Simulation summary

Within r2SCAN meta-GGA, 1T-TiTe2 (space group P-3m1) is found to have a density of electronic states g(E) within roughly 0.2 eV on either side of the Fermi level of 0.421 states/eV per atom and a mean magnitude of the group velocity on the Fermi surface of 4.036 10⁵ m/s.

Cu2HgPbSe2Te2 (space group C2) (on the lattice of Cu2HgGeSe2Te2) was studied in HSE06 hybrid DFT, where its density of electronic states g(E) within roughly 0.2 eV on either side of the Fermi level equals 0.043 states/eV per atom.

Within DFT-LDA, Hf$_{2}$NiSi$_{2}$ (space group C2/m) (-2.4% biaxial strain in the (001) plane) is found to have a density of electronic states g(E) within roughly 0.2 eV on either side of the Fermi level of 0.508 states/eV per atom.

Within BEEF-vdW, InNNi$_{2}$Sc (space group P4/mmm) is found to have a density of electronic states g(E) within roughly 0.2 eV on either side of the Fermi level of 0.704 states/eV per atom, an arithmetic mean of the Voigt and Reuss shear moduli of 49.66 GPa, an aggregate Young's modulus Y (VRH) of 131.6 GPa, a c$_{11}$ of 167.8 GPa, a c$_{12}$ of 111.6 GPa and a c$_{13}$ of 66.87 GPa.

Cr$_{2}$Ge$_{2}$Y (space group I4/mmm) (at 7.5 GPa) was studied in r2SCAN+rVV10, where its density of electronic states g(E) within roughly 0.2 eV on either side of the Fermi level equals 0.392 states/eV per atom and its maximum atom-resolved spin moment equals 2.912 Bohr magnetons.

Within DFT (PBEsol), IrO$_{6}$Ru$_{2}$ (space group P-3m1) (+1.6% biaxial strain in the (0001) plane, other dimensions held) is found to have a density of electronic states g(E) within roughly 0.2 eV on either side of the Fermi level of 0.356 states/eV per atom, an E$_{strain}$ of 9.896 meV per atom and an average in-plane normal stress (+ tensile, − compressive) of 10.35 GPa.

Within GAM, La2Mn3ZnSi4 (space group P-4m2) (spins ferromagnetic) is found to have a density of electronic states g(E) within roughly 0.2 eV on either side of the Fermi level of 0.705 states/eV per atom, a spin polarisation in the vicinity of the Fermi level of -26.16 % and a maximum atom-resolved spin moment of 3.467 Bohr magnetons.

Within revTPSS, BV (space group I4$_{1}$/amd) (at 10 GPa) is found to have a density of electronic states g(E) within roughly 0.2 eV on either side of the Fermi level of 0.317 states/eV per atom.

Within DFT (PBEsol), MgRu$_{4}$Ti$_{3}$ (space group R-3m) is found to have a density of electronic states g(E) within roughly 0.2 eV on either side of the Fermi level of 0.664 states/eV per atom, an arithmetic mean of the Voigt and Reuss shear moduli of 90.93 GPa, an aggregate Young's modulus Y (VRH) of 237.9 GPa, a c$_{11}$ of 325.6 GPa, a c$_{12}$ of 142.4 GPa and a c$_{13}$ of 153.8 GPa.

Within r2SCAN meta-GGA, Zr4O2SbS (space group P-6m2) is found to have a density of electronic states g(E) within roughly 0.2 eV on either side of the Fermi level of 0.478 states/eV per atom.

Hf3Ga2 (space group P4/mbm) (+1% biaxial strain in the (001) plane) was studied in WC, where its density of electronic states g(E) within roughly 0.2 eV on either side of the Fermi level equals 1.047 states/eV per atom.

Ni$_{3}$Sn$_{4}$ (space group C2/m) (-3.6% uniaxial strain along [100]) was studied in DFT-LDA (remark: doubtful: the average over energy may be far from the value at the Fermi level itself, and can even change the other way), where its density of electronic states g(E) within roughly 0.2 eV on either side of the Fermi level equals 0.417 states/eV per atom.